crystal	space group	case	functional	remark	calculated band gap [eV]	experimental value
Sr2ZrSnO6	P4/mmm	external pressure of 6 GPa	PBE0@PBE	-	5.19	-
GaScAl2O6	R3	-1.5% biaxial strain in the (0001) plane	AM05	-	5.01	-
ZnLa4HgSe8	I-4	biaxial ε_∥ = -2%, (001) plane	PBE	-	1.35	-
La2Cu2Ag	P4/mbm	-	PBE+D3(BJ)	-	0.00	-
Al2PAs	R3m	+4.5% biaxial strain in the (0001) plane	GW (G0W0 from PBE)	-	1.85	-
HfGeTi2O8	Pmm2	-	HSE06	-	3.87	-
CoAgInSb	Pmn2_1	-	PBE	-	0.00	-
NiCu	Pm-3m	-	LDA	-	0.00	-
YAlO3	I4/mcm	-	LDA	-	3.58	-
In2ScAlN4	Cm	uniaxial strain ∥ [100]: -1%	r2SCAN	-	1.72	-
LiNbO3-type MgTiO3	R3c	-	r2SCAN	-	3.78	MgTiO3 (geikielite, R-3): band gap 3.7 eV
GeBi3SbSe7	P3m1	-	PBE0@PBE	doubtful: the step to a band edge, which was taken from another method's bands, may not hold here	0.87	-